DFT results

Calculations on ordered Mg0.25Hg0.75S (I-42m) (temperature: 900, bands: hse06, carriers: electrons, doping: 19) with phonons at Γ and the response to a field (r2SCAN+rVV10) yield a static permittivity, as AMSET was given it of 16.3 and a polar phonon's effective energy of 21 meV.

Calculations on BiRhTe (P213) (temperature: 600, carriers: electrons, doping: 19) with phonons at Γ and the response to a field (r2SCAN+rVV10) yield a static permittivity, as AMSET was given it of 40.7 and a polar phonon's effective energy of 20 meV.